With MACE-MPA-0 (machine-learned potential), we obtain for Ba2ScSbO6 (space group P4/mmm) (P4/mmm order with 33% unlike pairs) an energy relative to the Fm-3m ordering of 91.14 meV per atom.

With PBE+U, we obtain for MnBiO2F2 (space group No. 15) a volume per atom of 14 Å3/atom.

Calculations on In3GaS4 (space group I-42m) with r2SCAN yield a formation energy from the elements of -0.6 eV per atom.

With Tersoff (force field), we obtain for SiGe (space group Ama2) (-2% uniaxial strain along [010]) an energy relative to the unstrained structure of 2.796 meV per atom and a uniaxial stress (+ tensile, − compressive) of -2.082 GPa.